Simulation summary

r2SCAN shifted to the HSE06 gap predicts that LaRbO2 [R-3m, rhombohedral] has a refractive index at long wavelengths of 1.85, an electronic permittivity of 3.42, a refractive index at 589 nm of 1.88, a birefringence at long wavelengths of 0.081, a birefringence at 589 nm of 0.088 and a Abbe number of 36. r2SCAN+rVV10 gives C12H16CdN2O8 [C2/m, monoclinic] a mean Bader basin volume (N) of 13.6 Å³, a mean Bader basin volume (H) of 3.9 Å³, a mean Bader basin volume (Cd) of 14.9 Å³, a mean Bader basin volume (C) of 9.2 Å³ and a mean Bader basin volume (O) of 17.7 Å³. r²SCAN gives IrMoHf2 [P4/mmm, tetragonal] an absorption of a small sphere in water (400 to 700 nm) of 14 μm²/μm³ and an absorption of a small sphere in water (700 to 1350 nm) of 4.3 μm²/μm³. r²SCAN gives In3Zn2Ba3 [Cmcm, orthorhombic] a states at the Fermi level of 0.67 per eV per atom.